Computed values

1. hexagonal ordered Li2Ba0.5Sr0.5 in P63mc: r2SCAN ρ_calc 2.04 g/cm3, ΔE vs. competing phases 4 meV per atom, energy of cohesion 1.69 eV/atom, Fermi-level density of states 0.60 per eV per atom
2. elpasolite YLiCs2Cl6: diffusion Monte Carlo on cohesion (with LDA's fixed nodes) E_coh (DMC) 4.07 eV/atom
3. orthorhombic TiNaCsS3 in Cmcm: r2SCAN+rVV10 (remark: the crystal is unstable) energy release (−ΔE) on reactive uptake of O2 5.44 eV per molecule
4. Sr2PbF6 in P-3m1: r2SCAN mean atomic volume 16.6 A^3/atom
5. trigonal Sr3CN3Cl in P3m1: a fit to the RPA's screening (on r2SCAN's bands) range-separation parameter of the model dielectric function 1.26 Å⁻¹
6. PtIn2Se4 in C2/m: r2SCAN+rVV10 ρ_calc 6.76 g/cm3, ΔE vs. competing phases 92 meV per atom, energy of cohesion 3.68 eV/atom
7. orthorhombic Lu2BaO4 in Cmcm: a fit to the RPA's screening (on r2SCAN's bands) range-separation parameter of the model dielectric function 1.43 Å⁻¹
8. hexagonal GaAuO2 in P63/mmc: r2SCAN shear modulus G 60 GPa, elastic modulus 162 GPa
9. monoclinic PdRb2Se4 in C2/m: r2SCAN+rVV10 first-step O2 uptake by mass 4.0 %
10. cubic Co2TiLiH6 in Fm-3m: r2SCAN shear modulus G 64 GPa, elastic modulus 167 GPa
11. LiAl2SbO6 in R3: r2SCAN enthalpy of formation -2.55 eV/atom
12. Rb5NaSe3 in Imm2: HSE06 computed E_g (direct) 2.79 eV